Computed values

With HSE06, we obtain for an O vacancy near the interface of HfO2/SiO2 on Si0.75Ge0.25(001) strained to Si (2.6 Å into the amorphous SiO2 from interface 1, the upper (001) face of Si0.75Ge0.25 against SiO2, total charge 0, reaction: among the atoms of Si-Si + HF, a step that breaks F-H and forms Hf-O, O-Hf, Si-H and Si-F) (remark: one path at one site in one model; a more direct path may be much lower; not checked against measurements) an apparent reaction barrier measured from the isolated neutral site and gaseous HF of 1.26 eV.